With MACE-MPA-0 (machine-learned potential), we obtain for PtTa (space group Cmcm, orthorhombic) a volume of 16.8 Å³ per atom.
Calculations on RuAl5 (space group I4/mcm) with LAK yield a density of states within about 0.4 eV of the Fermi level of 0.415 states/eV per atom.
Calculations on zinc-blende MnTe with HSE06 yield a Poisson's ratio (Hill average) of 0.358, a longitudinal speed of sound in a polycrystal of 3.547 km/s, a transverse speed of sound in a polycrystal of 1.669 km/s and an elastic Debye temperature of 174.2 K. Measurements on MnTe (P63/mmc) find a Debye temperature of 166 K (calorimetric, from heat capacity at 80 to 100 K). Measurements on MnTe (hexagonal, P63/mmc) find a longitudinal speed of sound of 3.32 km/s (306 K, in 40 kOe magnetic field) and a transverse speed of sound of 1.83 km/s (81 K, in 40 kOe magnetic field).
Calculations on Pd3K2Te4 (space group Fmmm, orthorhombic) with HSEsol yield a computed smallest direct gap of 1.098 eV.
With HSE06@PBE, we obtain for the (11-20) surface of PbMgSSe (space group P-6m2, hexagonal) (5.9 Å thick film) an electron affinity of 4.12 eV.
Calculations on the (100) surface of HfSi2C3 (space group Imm2, orthorhombic) (9.6 Å thick film) with PBEsol yield an electron affinity of 3.47 eV.
With HSE06, we obtain for a Fe-for-W substitution (Fe_W) in VTi2WC4 (space group R-3m, rhombohedral) (substituted fraction x = 1/4) a density of states within about 0.4 eV of the Fermi level of 0.232 states/eV per atom.
Calculations on an Ag-for-Cu substitution (Ag_Cu) in CuPt6W (space group P4/mmm, tetragonal) (substituted fraction x = 1/4) with HSEsol yield a density of states within about 0.4 eV of the Fermi level of 0.460 states/eV per atom.
With r2SCAN+D3(BJ), we obtain for an atomically thin sheet of AsP3 (space group Pm, monoclinic) (3L) a mean distance to the nearest neighbour of 2.273 Å, a height between the outermost atoms of 10.92 Å and a mean spacing of the layers of 4.792 Å.
Calculations on Ti3Te4 (space group C2/m, monoclinic) with HSE06 yield a density of states within about 0.2 eV of the Fermi level of 0.448 states/eV per atom.
Calculations on Cs4BeAs2 (space group R-3m) with PET-OMAD-S (machine-learned potential) yield a bulk modulus of 14 GPa.
Calculations on LaNi2Ga (space group P63/mmc) with PBEsol yield a bulk modulus of 93 GPa.
Calculations on BiKSTe (space group R3m, rhombohedral) with PET-OMAD-S (machine-learned potential) (remark: without LO-TO splitting) yield a highest zone-center phonon of 205 cm⁻¹.
With MS0, we obtain for MnSiGe (space group Fmm2, orthorhombic) a computed band gap of 0.00 eV.
Calculations on NbAlO4 (space group C2/c, monoclinic) with r²SCAN yield an elastic Debye temperature of 649.4 K.
With r²SCAN, we obtain for a neutral Zn-on-In antisite defect (Zn_In) (site 1 of 2) in SnIn2ZnO6 (space group R3, rhombohedral) (40-site supercell) a mean outward shift of the defect site's first shell of neighbours of -0.045 Å and a largest shift of a host atom of 0.112 Å.